We ran r²SCAN on In3 Se4 (R-3m) and found that its plasma frequency along the a axis is 4.0 eV and its Drude plasma energy ħω_p in the c direction is 1.0 eV. When As1 Hg1 Pd5 (P4/mmm) is calculated with PBEsol + spin-orbit coupling, the plasma energy ħω_p is 5.0 eV, the rms Fermi velocity is 0.64 ×10⁶ m/s, the total DOS at the Fermi level (both spins) is 0.37 per eV per atom, the electron-phonon coupling strength is 0.19, the electron–phonon transport coupling constant λtr is 0.20 and the median phonon energy weighted by α_tr²F(ω)/ω is 13 meV. When C15 CaPd2 (Fd-3m) is calculated with r²SCAN, the plasma energy ħω_p is 3.8 eV, the rms Fermi velocity is 0.41 ×10⁶ m/s, the total DOS at the Fermi level (both spins) is 0.63 per eV per atom, the electron-phonon coupling strength is 0.23, the electron–phonon transport coupling constant λtr is 0.31 and the median phonon energy weighted by α_tr²F(ω)/ω is 10 meV. We ran r²SCAN on Y3Ag2Al7 (R-3m) and found that its plasma energy ħω_p is 3.6 eV, its rms Fermi velocity is 0.53 ×10⁶ m/s, its total DOS at the Fermi level (both spins) is 0.35 per eV per atom, its electron-phonon coupling strength is 0.24, its electron–phonon transport coupling constant λtr is 0.26 and its median phonon energy weighted by α_tr²F(ω)/ω is 19 meV. When Al1 Hf1 Rh4 Zn2 (P4/mmm) is calculated with PBEsol + spin-orbit coupling, the plasma frequency along the a axis is 3.8 eV and the Drude plasma energy ħω_p in the c direction is 4.0 eV. When Si1 Ta2 (I4/mcm) is calculated with r²SCAN, the plasma frequency along the a axis is 3.3 eV and the Drude plasma energy ħω_p in the c direction is 4.1 eV. We ran r²SCAN on Er4YAl15 (R-3m) and found that its plasma energy ħω_p is 4.0 eV, its rms Fermi velocity is 0.66 ×10⁶ m/s, its logarithmic average phonon frequency ω_log is 22 meV, its ħω̄_2 is 26 meV, its λ⟨ω²⟩ is 180 meV² and its energy below which phonons contribute 50% of the EPC constant λ is 24 meV. We ran r²SCAN on Al1 Au1 Sr1 (P213) and found that its plasma energy ħω_p is 2.6 eV, its rms Fermi velocity is 0.55 ×10⁶ m/s, its total DOS at the Fermi level (both spins) is 0.22 per eV per atom, its electron-phonon coupling strength is 0.18, its electron–phonon transport coupling constant λtr is 0.18 and its median phonon energy weighted by α_tr²F(ω)/ω is 10 meV. When N3 Y2 Zr1 (P-3m1) is calculated with r²SCAN, the plasma energy ħω_p is 4.7 eV, the rms Fermi velocity is 0.79 ×10⁶ m/s, the logarithmic average phonon frequency ω_log is 36 meV, the ħω̄_2 is 43 meV, the λ⟨ω²⟩ is 770 meV² and the energy below which phonons contribute 50% of the EPC constant λ is 49 meV. We ran r²SCAN on Pd4S (P-421c) and found that its plasma frequency along the a axis is 2.9 eV and its Drude plasma energy ħω_p in the c direction is 2.1 eV. When C3 Hf1 Zr2 (P-3m1) is calculated with r²SCAN, the plasma energy ħω_p is 3.4 eV, the rms Fermi velocity is 0.67 ×10⁶ m/s, the logarithmic average phonon frequency ω_log is 40 meV, the ħω̄_2 is 50 meV, the λ⟨ω²⟩ is 490 meV² and the energy below which phonons contribute 50% of the EPC constant λ is 55 meV. We ran r²SCAN on Ba1 Zn2 (C2/c) and found that its plasma energy ħω_p is 3.5 eV, its rms Fermi velocity is 0.50 ×10⁶ m/s, its logarithmic average phonon frequency ω_log is 6.3 meV, its ħω̄_2 is 8.7 meV, its λ⟨ω²⟩ is 56 meV² and its energy below which phonons contribute 50% of the EPC constant λ is 6.2 meV. We ran r²SCAN on epsilon-NiIn (P6/mmm) and found that its plasma frequency along the a axis is 3.0 eV and its Drude plasma energy ħω_p in the c direction is 7.9 eV. We ran PBEsol + spin-orbit coupling on Ba1 Ge1 Pt1 (P213) and found that its plasma energy ħω_p is 2.2 eV, its rms Fermi velocity is 0.47 ×10⁶ m/s, its logarithmic average phonon frequency ω_log is 11 meV, its ħω̄_2 is 14 meV, its λ⟨ω²⟩ is 40 meV² and its energy below which phonons contribute 50% of the EPC constant λ is 11 meV. We ran r²SCAN on ScRu6P4 (P-6m2) and found that its plasma energy ħω_p is 3.1 eV, its rms Fermi velocity is 0.35 ×10⁶ m/s, its total DOS at the Fermi level (both spins) is 0.41 per eV per atom, its electron-phonon coupling strength is 0.45, its electron–phonon transport coupling constant λtr is 0.45 and its median phonon energy weighted by α_tr²F(ω)/ω is 20 meV. We ran r²SCAN on HoPtAs (P63/mmc) and found that its plasma frequency along the a axis is 2.7 eV and its Drude plasma energy ħω_p in the c direction is 3.8 eV.